Simulation summary

Crystal; Symmetry; Theory; Result
TiVMnFe; F-43m; DFT (r2SCAN); "magnetisation 0.23 T; spin polarisation at Fermi level -8 %"
La4PtSn; P21/m; DFT (r2SCAN); states at Fermi level with spin-orbit coupling 0.92 per eV per atom
AgZrF6; P-1; DFT (r2SCAN); "hole mass (at 14° from the normal to the ac plane) 5.2 m_e; hole mass (at 16° from c) 19 m_e; hole mass (at 14° from [11−1]) 26 m_e"
Y2SiAs; No. 63; DFT (r2SCAN); "unscreened plasma energy of free electrons 2.63 eV; least unscreened plasma energy over polarisations 2.14 eV; lowest plasmon 15.93 eV; sunlight absorbed by an opaque piece 58 %; daylight through a 10 nm film 39 %; width of hyperbolic range 0.00 eV"
Ca12AgZn6; No. 204; DFT (r2SCAN); "shear modulus 10.3 GPa; Young's modulus 27.1 GPa; Poisson ratio 0.32; density 2.83 g/cm³; hydrostatic bulk modulus 25.1 GPa; universal anisotropy index 0.03"
NbPt5Al4; No. 47; DFT (r2SCAN); "interband ε2 (3 eV) 10; interband ε2 (5 eV) 8.6"
CaRh2PdGa4; No. 166; DFT (r2SCAN); "electrons per atom (filled shells, Ga 4p) 2.2; band centre from the Fermi level (filled shells, Ga 4p) -3.51 eV"
SrLa2YS4; No. 10; DFT (r2SCAN); formation energy -2.35 eV per atom